DFT results

MoTiS4 (Cm), isolated sheet, 1 layer | PBE+D3(BJ) | formation enthalpy: -0.97 eV per atom
PdPtSi2 (Pmc2_1), (010) facet, 18.2 Å film | DFT-PBE | surface energy γ: 1.87 J m-2